rhombohedral CuAl3(010) surface [R-3m], slab thickness = 5.6 Å | DFT-PBEsol | average distance from each atom to its closest neighbor 2.556 angstrom | slab thickness d between the centres of the outermost atoms 4.217 angstrom | smallest interatomic separation 2.440 angstrom
HfPtSe2Te2 [Pm], sheet, 1 layer | PBE+D3(BJ) | average distance from each atom to its closest neighbor 2.608 angstrom | thickness d from the bottommost to the topmost atom 3.618 angstrom | unit-cell parameter a 3.817 angstrom | unit-cell parameter b 6.245 angstrom
orthorhombic ordered NiGe0.5Si0.5(110) surface [Pmm2], slab thickness = 9.0 Å | DFT-PBEsol | average distance from each atom to its closest neighbor 2.322 angstrom | slab thickness d between the centres of the outermost atoms 7.107 angstrom | smallest interatomic separation 2.266 angstrom
wurtzite InP(10-10) surface [P63mc], slab thickness = 7.1 Å | DFT (LDA) | average distance from each atom to its closest neighbor 2.472 angstrom | slab thickness d between the centres of the outermost atoms 5.302 angstrom | smallest interatomic separation 2.435 angstrom